Compound & System & Functional & Remark & Segregation energy relative to a substitutional site in bulk RuAl (negative = favorable segregation) [eV] \\
\hline
Cl→Ru substitution (Cl in place of Ru) at the Σ3 (112)[1$\bar{1}$0] symmetric tilt GB in CsCl-structure RuAl & on the Ru site under the strongest compression, 1 solute/0.87 nm² & DFT-r2SCAN & not checked against measurements; the host has moments that may be an artifact & 0.24 \\